Calculated properties

With DD-r²SCAN, we obtain for the S–As complex (S_O–As_Si) in α-quartz silica (ground-state configuration in each charge state) (remark: the supercell may bias an open shell's anisotropy; not checked against measurements) a dE_f/dε for biaxial strain in the (001) plane, tension positive, q = 0 of -110 meV/%, a dE_f/dε for uniaxial stress ∥ [100] (ε > 0 in tension, q = 0, min. over orientations) of -57 meV/% and a rate of change of the formation energy with uniaxial-stress tensile strain along [100], q = 0, highest value over orientations of -40 meV/%.